Calculations on MoNiAu2 (space group No. 99) with DFT-PBEsol yield a density of 15.38 g/cc, a mean nearest-neighbor separation of 2.634 angstrom, a cell length a of 2.752 angstrom, a unit cell dimension c of 7.820 angstrom and a mean bond length between the Au site and its 12 nearest neighbours of 2.829 angstrom.

Calculations on BaCdAsH (space group P4/nmm) with hybrid DFT (HSE06) yield a bulk modulus B0 of 38 GPa.

Calculations on BaPt2As (space group No. 122) (-1% strain applied along the [110] axis) with HISS (remark: doubtful) yield a density of states within about 0.2 eV of the Fermi energy of 0.186 states/eV per atom.

With TPSS, we obtain for TaPt2Ni (space group No. 139) a density of states within about 0.2 eV of the Fermi energy of 0.421 states/eV per atom and a mean Fermi velocity ⟨vF⟩ of 4.873 10⁵ m/s.

Calculations on La3As2P (space group P-3m1) with DFT-PBEsol yield a bulk modulus B0 of 73 GPa.

Calculations on ScKF4 (space group No. 123) (at the lattice parameters of ScAgF4) with WC yield a calculated band-gap energy of 5.26 eV.

With HISS, we obtain for Sc2FePd (space group No. 123) a density of states within about 0.2 eV of the Fermi energy of 0.185 states/eV per atom and a mean Fermi velocity ⟨vF⟩ of 6.889 10⁵ m/s.

With PET-OMat-S (machine-learned potential), we obtain for La2AgAu3Si4 (space group No. 21) a transverse elastic wave velocity in the polycrystal of 2.370 km s⁻¹ and a θD from elastic constants of 291.1 K.